DFT results

Q: What does r²SCAN molecular dynamics give for the recoil ejection of Al from the surface of AlN(10-10) with one F on each top Al and one H on each top N (outward normal impulse on the aluminum atom, bound to the surface via 4 nitrogen neighbors and recessed 2.45 Å from the highest atom, recoil energy 23.61 eV, one trajectory in a 0.93 nm² cell at 0 K)?
A: The E_⊥(Al) at t = 91.17 fs is 2.77 eV.